DFT results

According to r2SCAN+rVV10, PtTh2H3O2 (Immm, #71) has a compression modulus of 144 GPa.
At the r2SCAN+rVV10 level, Bi4O5S (Cc, #9) shows a theoretical VBM–CBM gap of 1.09 eV.